Calculated properties

Formula & Space group & Theory & Result \\
\hline
orthorhombic NbAuRb$_{2}$S$_{4}$ & Fddd & r2SCAN with spin–orbit coupling & valence-band spin splitting 0.00 meV; linear spin-splitting coefficient for holes 0.00 eV Å; CB spin splitting 0.00 meV; conduction band spin splitting parameter α$_{c}$ 0.00 eV Å \\
orthorhombic TlCsSbF$_{5}$ & Cmcm & r2SCAN & electron effective mass along b 0.54 m₀; electron effective mass along [100] 0.87 m₀; electron effective mass along the c axis 2.1 m₀ \\